DFT results

We ran GGA-PBEsol on AuPb2 (I4/mcm) and found that its mass density is 13.32 g/cm³, its average distance from each atom to its closest neighbor is 3.008 angstrom, its unit cell dimension a is 7.354 angstrom and its average Au-site bond length (10 nearest neighbors) is 3.046 angstrom. Experimentally, it has a = 7.325, c = 5.655 Å (CuAl2 type).

When ordered ZnSe$_{0.5}$Te$_{0.5}$ (P$\bar{6}$m2, No. 187) is calculated with GGA-PBE (remark: doubtful), the mass density is 6.400 g/cm³.

When NaH$_{6}$SO$_{6}$F (R3, No. 146) is calculated with GGA-PBE, the mass density is 2.263 g/cm³, the average distance from each atom to its closest neighbor is 1.173 angstrom, the unit cell dimension a is 5.944 angstrom, the lattice constant c is 12.67 angstrom and the average S-site bond length (6 nearest neighbors) is 1.686 angstrom.

We ran GGA-PBEsol on Fe$_{2}$KP$_{2}$ (I4/mmm, No. 139) and found that its mass density is 4.060 g/cm³, its average distance from each atom to its closest neighbor is 2.398 angstrom, its unit cell dimension a is 3.749 angstrom, its lattice constant c is 12.38 angstrom and its average P-site bond length (4 nearest neighbors) is 2.166 angstrom.

We ran GGA-PBE on Ni$_{2}$MnO$_{3}$ (P$\bar{3}$m1, No. 164) and found that its mass density is 6.246 g/cm³, its average distance from each atom to its closest neighbor is 2.119 angstrom, its unit cell dimension a is 3.058 angstrom, its lattice constant c is 7.231 angstrom and its average Mn-site bond length (6 nearest neighbors) is 2.126 angstrom.

We ran GGA-PBEsol on NiMn (P-6m2) (remark: not the ground state; doubtful) and found that its mass density is 9.184 g/cm³, its average distance from each atom to its closest neighbor is 2.434 angstrom, its unit cell dimension a is 2.434 angstrom, its lattice constant c is 4.004 angstrom and its average Mn-site bond length (12 nearest neighbors) is 2.440 angstrom.

When zincblende niobium mononitride is calculated with r²SCAN, the mass density is 6.627 g/cm³, the average distance from each atom to its closest neighbor is 2.057 angstrom, the unit cell dimension a is 4.750 angstrom and the shortest Nb–X distance (X any atom) is 2.057 angstrom. Experiment gives NbN (cubic, Fm-3m) a density of 8.36 g/cm³ (theoretical (X-ray) density).

We ran GGA-PBE on ScGaSi2O7 (C2) and found that its mass density is 3.820 g/cm³, its average distance from each atom to its closest neighbor is 1.713 angstrom, its unit cell dimension a is 6.409 angstrom, its unit cell dimension b is 8.384 angstrom, its lattice constant c is 4.687 angstrom and its ∠(a, c) of the conventional cell is 102.5 degrees.

When ordered Mg$_{0.75}$Cd$_{0.25}$O (Pm$\bar{3}$m, No. 221) is calculated with GGA-PBEsol, the mass density is 4.875 g/cm³, the average distance from each atom to its closest neighbor is 2.198 angstrom, the unit cell dimension a is 4.395 angstrom and the average Mg-site bond length (6 nearest neighbors) is 2.198 angstrom.

We ran r²SCAN on ordered Mg$_{0.5}$Zn$_{0.5}$Li$_{3}$ (P4/mmm, No. 123) and found that its mass density is 1.520 g/cm³, its average distance from each atom to its closest neighbor is 2.827 angstrom, its unit cell dimension a is 4.789 angstrom, its lattice constant c is 6.256 angstrom and its average Li-site bond length (12 nearest neighbors) is 2.994 angstrom.

When Pb$_{2}$CGe (Pmn2$_{1}$, No. 31) is calculated with GGA-PBEsol, the mass density is 8.524 g/cm³, the average distance from each atom to its closest neighbor is 2.400 angstrom, the unit cell dimension a is 4.017 angstrom, the unit cell dimension b is 8.331 angstrom, the lattice constant c is 5.811 angstrom and the mean radius of the first coordination shell around the lead site is 2.344 angstrom.

We ran GGA-PBEsol on Zn$_{4}$Te$_{3}$O (Cm, No. 8) and found that its mass density is 5.647 g/cm³, its average distance from each atom to its closest neighbor is 2.295 angstrom, its unit cell dimension a is 13.72 angstrom, its unit cell dimension b is 4.168 angstrom, its lattice constant c is 7.618 angstrom and its ∠(a, c) of the conventional cell is 116.9 degrees.

When Ni$_{2}$NF (P$\bar{4}$m2, No. 115) is calculated with GGA-PBEsol, the mass density is 6.213 g/cm³, the average distance from each atom to its closest neighbor is 1.870 angstrom, the unit cell dimension a is 2.689 angstrom, the lattice constant c is 5.558 angstrom and the average F-site bond length (4 nearest neighbors) is 2.075 angstrom.

We ran GGA-PBEsol on CdMg3S4 (P3m1) and found that its mass density is 2.823 g/cm³, its average distance from each atom to its closest neighbor is 2.454 angstrom, its unit cell dimension a is 4.034 angstrom, its lattice constant c is 26.17 angstrom and its average Mg-site bond length (4 nearest neighbors) is 2.453 angstrom.

When Sc$_{2}$GeSiO$_{7}$ (Cm, No. 8) is calculated with GGA-PBEsol, the mass density is 3.820 g/cm³, the average distance from each atom to its closest neighbor is 1.763 angstrom, the unit cell dimension b is 8.649 angstrom, the lattice constant c is 4.850 angstrom, the ∠(a, c) of the conventional cell is 102.0 degrees and the average Sc-site bond length (6 nearest neighbors) is 2.118 angstrom.

We ran GGA-PBEsol on AlTi$_{3}$C (Pm$\bar{3}$m, No. 221) and found that its mass density is 4.268 g/cm³, its average distance from each atom to its closest neighbor is 2.242 angstrom, its unit cell dimension a is 4.142 angstrom and its average Ti-site bond length (2 nearest neighbors) is 2.071 angstrom. When it is measured, a = 4.16 Å (perovskite).

We ran GGA-PBEsol on NiPt (R$\bar{3}$m, No. 166) and found that its mass density is 16.20 g/cm³, its average distance from each atom to its closest neighbor is 2.602 angstrom, its unit cell dimension a is 2.679 angstrom, its lattice constant c is 12.55 angstrom and its average Ni-site bond length (12 nearest neighbors) is 2.640 angstrom.

When LaCaNaCl$_{6}$ (P312, No. 149) is calculated with GGA-PBE, the mass density is 2.593 g/cm³, the average distance from each atom to its closest neighbor is 2.797 angstrom, the unit cell dimension a is 7.043 angstrom, the lattice constant c is 6.181 angstrom and the average Cl-site bond length (3 nearest neighbors) is 2.810 angstrom.

When strontia (P4/nmm, No. 129) is calculated with rev-vdW-DF2, the mass density is 5.164 g/cm³, the average distance from each atom to its closest neighbor is 2.452 angstrom, the unit cell dimension a is 4.429 angstrom, the lattice constant c is 3.396 angstrom and the average Sr-site bond length (4 nearest neighbors) is 2.452 angstrom. Measurements on SrO (cubic, Fm-3m) find a density of 5.1 g/cm³ (298 K).

When TaZrHfO$_{6}$ (P$\bar{3}$m1, No. 164) (0% unlike-species pairs, P$\bar{3}$m1 ordering) is calculated with GGA-PBE, the mass density is 9.338 g/cm³, the average distance from each atom to its closest neighbor is 2.173 angstrom, the unit cell dimension a is 3.614 angstrom and the lattice constant c is 17.18 angstrom.

When MnP-type molybdenum monoarsenide is calculated with GGA-PBE, the mass density is 8.617 g/cm³, the average distance from each atom to its closest neighbor is 2.551 angstrom, the unit cell dimension a is 6.052 angstrom, the unit cell dimension b is 3.383 angstrom, the lattice constant c is 6.433 angstrom and the average Mo-site bond length (6 nearest neighbors) is 2.610 angstrom.

When ZnMnTe$_{2}$ (R3m, No. 160) is calculated with GGA-PBEsol (remark: not the ground state), the mass density is 5.345 g/cm³, the average distance from each atom to its closest neighbor is 2.651 angstrom, the unit cell dimension a is 4.350 angstrom, the lattice constant c is 21.36 angstrom and the average Zn-site bond length (4 nearest neighbors) is 2.649 angstrom.

When AlCu (P63/mmc) is calculated with GGA-PBE, the mass density is 4.815 g/cm³, the average distance from each atom to its closest neighbor is 2.491 angstrom, the unit cell dimension a is 3.834 angstrom, the lattice constant c is 4.904 angstrom and the average Al-site bond length (6 nearest neighbors) is 2.531 angstrom. In the lab, AlCu (η, C2/m) shows a density of 5.31 g/cm³.

When AlYN$_{2}$ (P4/mmm, No. 123) is calculated with GGA-PBE, the mass density is 4.878 g/cm³, the average distance from each atom to its closest neighbor is 2.294 angstrom, the unit cell dimension a is 3.267 angstrom, the lattice constant c is 4.589 angstrom and the average Al-site bond length (6 nearest neighbors) is 2.305 angstrom.

When HfLaNO$_{2}$ (Pmma, No. 51) is calculated with GGA-PBE, the mass density is 8.449 g/cm³, the average distance from each atom to its closest neighbor is 2.158 angstrom, the unit cell dimension a is 5.972 angstrom, the unit cell dimension b is 3.989 angstrom, the lattice constant c is 5.997 angstrom and the average Hf-site bond length (6 nearest neighbors) is 2.094 angstrom.

When ordered In$_{1.5}$Al$_{0.5}$O$_{3}$ (Cm, No. 8) is calculated with GGA-PBE, the mass density is 6.092 g/cm³, the average distance from each atom to its closest neighbor is 2.010 angstrom, the unit cell dimension a is 12.24 angstrom, the unit cell dimension b is 3.253 angstrom, the lattice constant c is 6.628 angstrom and the ∠(a, c) of the conventional cell is 105.0 degrees.

When ZrAlN$_{2}$ (P$\bar{3}$m1, No. 164) is calculated with GGA-PBEsol, the mass density is 5.856 g/cm³, the average distance from each atom to its closest neighbor is 2.136 angstrom, the unit cell dimension a is 2.992 angstrom, the lattice constant c is 5.349 angstrom and the average Zr-site bond length (6 nearest neighbors) is 2.295 angstrom.

We ran GGA-PBEsol on zincblende boron monophosphide (F$\bar{4}$3m, No. 216) and found that its mass density is 3.004 g/cm³, its average distance from each atom to its closest neighbor is 1.958 angstrom, its unit cell dimension a is 4.521 angstrom and its average B-site bond length (4 nearest neighbors) is 1.958 angstrom. When it is measured, the density is 2.9 g/cm³ (sphalerite, low-temperature form) and a = 4.538 Å (sphalerite, 298 K, low-temperature form).

We ran GGA-PBEsol on ordered Ta$_{3}$Ge$_{0.5}$Si$_{0.5}$ (Pm$\bar{3}$, No. 200) ((110)-plane biaxial strain: -1%) and found that its mass density is 15.09 g/cm³, its average distance from each atom to its closest neighbor is 2.591 angstrom, its minimum distance from Ge to its nearest neighbors is 2.830 angstrom, its d$_{max}$ from Ge to its first coordination shell is 2.867 angstrom and its lattice strain perpendicular to the (110) planes is 0.979 %.

We ran GGA-PBEsol on ordered AgLiTa$_{1.5}$Nb$_{0.5}$O$_{6}$ (R3, No. 146) and found that its mass density is 7.694 g/cm³, its average distance from each atom to its closest neighbor is 1.988 angstrom, its unit cell dimension a is 5.340 angstrom, its lattice constant c is 27.73 angstrom and its average Ag-site bond length (6 nearest neighbors) is 2.513 angstrom.

We ran LDA on Ca2TiSnO6 (P4/mmm) and found that its mass density is 4.791 g/cm³, its average distance from each atom to its closest neighbor is 2.088 angstrom, its unit cell dimension a is 5.510 angstrom, its lattice constant c is 3.913 angstrom and its average Ca-site bond length (12 nearest neighbors) is 2.759 angstrom.

When Al$_{2}$LuYO$_{6}$ (I$\bar{4}$2m, No. 121) is calculated with GGA-PBE, the mass density is 6.782 g/cm³, the average distance from each atom to its closest neighbor is 1.967 angstrom, the unit cell dimension a is 5.224 angstrom, the lattice constant c is 7.425 angstrom and the average Y-site bond length (12 nearest neighbors) is 2.633 angstrom.